DFT results

| formula | symmetry | theory | density of states effective mass for electrons [m0] | effective density of states at the conduction band edge at 300 K [per cm³] | ΔE to next CB [eV] | valence-band hole effective mass [m0] | density of states effective mass of holes [m0] | valence band effective density of states Nv at 300 K [per cm³] |
|---|---|---|---|---|---|---|---|---|
| Cs3LiP2O7 | C222_1 | r²SCAN | 0.46 | 7.9e+18 | 0.58 | 12 | 12 | 1e+21 |